We ran HSE06-D3(BJ)//r2SCAN+rVV10 on the reaction SiMe2(NMe2)2 → SiMe2(NMe2)* + NMe2* (SiMe2(NMe2)2 = bis(dimethylamino)dimethylsilane) on a-Al2O3 with an OH site density of 7.2 sites/nm² (slab cell with a surface area of 1.11 nm²) (remark: r2SCAN+rVV10 missed its lab check on barriers; one patch of a glass that a learned potential made; other bonds change too; the saddle covers only part of the step; the slab has a lower form) and found that its activation barrier from the adsorbed state is 1.74 eV and its apparent barrier (transition state vs. separated reactants) is 0.34 eV. When polar Pca2₁ Hf0.5Zr0.5O2 containing Ba on 3.12% of cation sites together with compensating O-site vacancies on 1.56% of O sites ((001) film, +1% biaxial strain, Zr16Hf15BaO63 SQS cell, single domain, axis 1 = long axis, axis 3 ∥ P (fluorite reference)) is calculated with DFT-r2SCAN (remark: not checked against measurements), the out-of-plane d33,f of a substrate-clamped film is -4.86 pm/V.